Computed values

At the PET-OMat-S (machine-learned potential) level, AuSn4Sb [R-3m] shows a bulk modulus of 41 GPa.
At the AM05 level, B19 TiAu [Pmma] shows a calculated band gap of 0.00 eV.